Calculated properties

amorphous InGaZnO4, Zn atom (bonded to 4 O; 2.91 Å from the defect) at interstitial H (charge -1; as H on metal; nearest metals Ga at 1.7 Å, Zn at 1.8 Å, Ga at 2.9 Å, Zn at 2.9 Å and Ga at 3.2 Å) by HSE06 on r2SCAN geometries (remark: such values missed their lab check; a learned potential made the glass; usually not the lowest form at this charge) => electric quadrupole interaction constant C_Q(⁶⁷Zn) -24.3 MHz